- orthorhombic Y2MgCu2 (space group Immm): DFT-r2SCAN optical reflectivity R at 450 nm 49 %, optical reflectivity R at 550 nm 62 %, optical reflectivity R at 633 nm 67 %, optical reflectivity R at 650 nm 68 %
- orthorhombic Pd2Cu3Ga8 (space group Cmmm): DFT-r2SCAN optical reflectivity R at 450 nm 67 %, optical reflectivity R at 550 nm 67 %, optical reflectivity R at 633 nm 66 %, optical reflectivity R at 650 nm 66 %
- tetragonal Sc2CoPt (space group P4/mmm): DFT-r2SCAN optical reflectivity R at 450 nm 48 %, optical reflectivity R at 550 nm 42 %, optical reflectivity R at 633 nm 46 %, optical reflectivity R at 650 nm 47 %
- Ca4Ir2Zn3 (space group C2/m): DFT-r2SCAN optical reflectivity R at 450 nm 43 %, optical reflectivity R at 550 nm 50 %, optical reflectivity R at 633 nm 51 %, optical reflectivity R at 650 nm 52 %